| Compound | Symmetry | Case | Theory | Mean radial shift ⟨Δr⟩ of the defect's first neighbours (negative if inward) [Å] | Maximum atomic displacement in the host lattice [Å] |
|---|---|---|---|---|---|
| Sr2Fe2OS2F2 | I4/mmm, tetragonal | neutral missing S atom, 36-atom simulation cell | DFT-PBEsol | 0.059 | 0.389 |